{"compound": "Y4SiPSe2", "space_group": "P2/m", "method": "DFT (r2SCAN)", "ΘD (elastic) [K]": 376.7}
{"compound": "ZnGaInO4", "space_group": "R3m", "system": "calcium substitutional on zinc (Ca_Zn), 1-in-4 replacement", "method": "DFT (LDA)", "remark": "doubtful: it includes the strain energy of another functional's geometry", "substitutional energy [eV]": -2.83}
{"compound": "IrRu2W", "space_group": "Cmcm", "method": "SCAN+rVV10", "DOS near EF (about ±0.4 eV) [states/eV per atom]": 0.613}
{"compound": "ZnRh9Nb2", "space_group": "P4/mmm", "method": "hybrid DFT (HSE06)", "DOS near EF (about ±0.4 eV) [states/eV per atom]": 0.521}
{"compound": "Bi3Sr2", "space_group": "C2/m", "method": "DFT (r2SCAN)", "DOS near EF (about ±0.4 eV) [states/eV per atom]": 0.380}
{"compound": "chalcopyrite SnZnN2", "system": "(110)-oriented surface, 10.0 Å thick film", "method": "hybrid DFT (HSE06)", "computed direct gap Eg,dir [eV]": 1.423}
{"compound": "Sr2SeI2", "space_group": "C2/m", "method": "r2SCAN+D3(BJ)", "Voigt–Reuss–Hill shear modulus [GPa]": 9.52, "polycrystalline Young's modulus (Hill) [GPa]": 24.24, "Poisson's ratio (Voigt–Reuss–Hill average)": 0.273}
{"compound": "Cr2CoTe4", "space_group": "C2/m", "system": "(110)-oriented surface, 11.2 Å thick film", "method": "r2SCAN+rVV10", "net magnetic moment μ [μB/atom]": 1.06}
{"compound": "Ni8YMg3", "space_group": "R3m", "system": "calcium substitutional on magnesium (Ca_Mg) (next to 4 Mg and 12 Ni), 1-in-12 replacement", "method": "hybrid DFT (HSE06)", "remark": "doubtful: it includes the strain energy of another functional's geometry", "substitutional energy [eV]": 0.05}
{"compound": "FeZrScSiGe", "space_group": "Cm", "method": "DFT-PBEsol", "formation energy from the elements [eV per atom]": -0.83}
{"compound": "Zr2S3", "space_group": "C2/m", "system": "neutral zirconium vacancy (V_Zr) (site 1 of 3), S-rich environment, 30 atoms per supercell", "method": "DFT (r2SCAN)", "formation energy [eV]": -1.76}
{"compound": "CrN", "space_group": "I4/mmm", "method": "r2SCAN+rVV10", "largest local spin magnetic moment μ_spin [μB]": 2.429, "measured": "CrN (NaCl type): ordered moment = 2.4 μB (for Cr, low temperature, neutron diffraction)"}
{"compound": "AlNi3Ta2", "space_group": "P6_3/mmc", "method": "EAM (force field)", "Voigt–Reuss–Hill shear modulus [GPa]": 39.06, "polycrystalline Young's modulus (Hill) [GPa]": 107.5, "elastic stiffness c11 [GPa]": 208.7, "elastic stiffness c12 [GPa]": 111.8, "elastic stiffness c13 [GPa]": 107.6, "elastic stiffness c33 [GPa]": 226.1}
{"compound": "GaAgAu2Sc4", "space_group": "R-3m", "system": "(11-20)-oriented surface, 7.1 Å thick film", "method": "DFT-PBEsol", "DOS near EF (about ±0.2 eV) [states/eV per atom]": 0.857}
{"compound": "Bi2S3", "space_group": "R-3c", "method": "r2SCAN+D4", "formation energy from the elements [eV per atom]": -0.46, "measured": "Bi2S3 (Pnma): formation enthalpy = -143.2 kJ/mol, or -0.2968 eV/atom"}
{"compound": "Cu3YP2", "space_group": "C2/m", "system": "(001)-oriented surface, 12.7 Å thick film", "method": "HSEsol", "remark": "doubtful: it includes the strain energy of another functional's geometry", "surface energy σ [J/m2]": 1.08}
{"compound": "TiSe", "space_group": "Pnma", "method": "PET-OMat-S (machine-learned potential)", "formation energy from the elements [eV per atom]": -1.11, "measured": "TiSe (phase not stated): formation enthalpy = -222 kJ/mol (298.15 K, provisional value, uncertainty 42 kJ/mol, phase homogeneity range uncertain, calorimetry)"}
{"compound": "ScInN2", "space_group": "Pmc2_1", "system": "(010)-oriented surface, 6.1 Å thick film", "method": "PET-OMat-S (machine-learned potential)", "surface energy σ [J/m2]": 1.20}
{"compound": "Au4Ti", "space_group": "I4/m", "system": "(101)-oriented surface, 10.1 Å thick film", "method": "hybrid DFT (HSE06)", "remark": "doubtful: it includes the strain energy of another functional's geometry", "surface energy σ [J/m2]": 1.57}
{"compound": "Sr2Ag2In", "space_group": "C2/c", "method": "MS-B86bl", "remark": "doubtful: it includes the strain energy of another functional's geometry", "formation energy from the elements [eV per atom]": -0.37}
{"compound": "Ga2InAs3", "space_group": "P-4m2", "system": "neutral gallium self-interstitial (Ga_i), 24-atom supercell, elemental reference states", "method": "r2SCAN+D3(BJ)+SOC", "remark": "doubtful: it includes the strain energy of another functional's geometry", "formation energy [eV]": 2.78}
{"compound": "UBiTe", "space_group": "P4/nmm", "system": "neutral Bi-on-U antisite, 24-atom cell", "method": "DFT-PBEsol", "DOS near EF (about ±0.4 eV) [states/eV per atom]": 2.041, "spin polarization around the Fermi energy [%]": 84.61, "total spin moment ms of the cell [μB]": 18.09, "largest local spin magnetic moment μ_spin [μB]": 2.410}
{"compound": "Rh3Ni2CuAl6", "space_group": "C2/m", "system": "(001) surface, 18.7 Å film", "method": "DFT-PBEsol", "computed band gap Eg [eV]": 0.00}
{"compound": "NbTa4", "space_group": "I4/m", "method": "hybrid DFT (HSE06)", "computed band gap Eg [eV]": 0.00}